DFT results

Task: estimate the rVV10 result for SnWMoS$_{6}$ [Cm] (remark: without LO-TO splitting).
Answer: top zone-centre optical mode 398 cm-1

Q: What does TPSS give for a neutral native scandium interstitial in ScGaAlN$_{3}$ [Cmc2$_{1}$] (24-atom cell)?
A: The net magnetic moment of the simulation cell (spin only) is 0.998 μB and the largest single-site spin moment (m$_{max}$) is 0.135 μB.

Q: What does MACE-MPA-0 (machine-learned potential) give for ordered Ta$_{0.375}$Nb$_{0.625}$ [P4/mmm]?
A: The wavenumber of the lowest-lying optical phonon at the Brillouin zone centre (negative if imaginary) is 22.19 cm-1.

Task: estimate the MS1 result for a (11$\bar{2}$0) slab of Hf$_{3}$Ti$_{2}$In$_{3}$ [P6$_{3}$/mcm] (8.2 Å film) (remark: doubtful: it includes the strain energy of another functional's geometry).
Answer: surface energy γ 1.81 J/m²

Q: What does HSE12 give for La$_{2}$Pt$_{8}$P [Cm]?
A: The density of states N(E) averaged over approximately E$_{F}$ ± 0.4 eV is 0.326 states/eV per atom.

Task: estimate the HSE06 result for Rh$_{2}$NiAl$_{3}$ [P4/mmm].
Answer: density of states N(E) averaged over approximately E$_{F}$ ± 0.4 eV 0.260 states/eV per atom, G$_{VRH}$ 104.2 GPa, polycrystalline Young's modulus (Hill) 266.5 GPa, C11 302.6 GPa, C12 160.8 GPa and C13 137.1 GPa

Task: estimate the PBEsol result for magnesium-site tin in rocksaline MgMoN$_{2}$ (1 in 8).
Answer: energy of substitution 5.53 eV

Q: What does HSE06 give for a (110) slab of HfSnS$_{3}$Se [Imm2] (15.6 Å film)?
A: The valence band maximum below the vacuum level is 6.64 eV.

Task: estimate the r2SCAN+rVV10 result for a neutral missing selenium atom (site 1 of 2) in NbWS$_{3}$Se [P3m1] (48-atom cell) (remark: doubtful: the cells may differ in a second way, such as a distortion that only some of them made, so their differences needn't come from the stated change).
Answer: density of states N(E) averaged over approximately E$_{F}$ ± 0.4 eV 0.389 states/eV per atom

Q: What does MS0 give for Nb$_{5}$Se$_{4}$ [I4/m]?
A: The density of states N(E) averaged over approximately E$_{F}$ ± 0.4 eV is 0.512 states/eV per atom.

Task: estimate the SevenNet-l3i5 (machine-learned potential) result for a (100) slab of Ba$_{2}$Sr$_{2}$P$_{2}$O [I4/mmm] (7.2 Å film).
Answer: surface energy γ 0.60 J/m²

Task: estimate the HSE03 result for the (110) surface of ScCo [Pm-3m] (10.9 Å film) (remark: doubtful).
Answer: work function Φ 4.10 eV